RbCu3S2 (space group C2/m); r²SCAN+rVV10; formation energy from the elements: -0.61 eV/atom
Cs2Sn2Br2Cl3I (space group Amm2); EV93; electron effective mass m*: 0.24 mₑ